Calculated properties

CH$_3$CH$_2$CHC on Al-terminated θ-CuAl$_2$(001) / rev-vdW-DF2 / smallest bond length between C of the adsorbate and Al of the surface: 1.99 angstrom / longest intra-adsorbate C-C bond length: 1.53 angstrom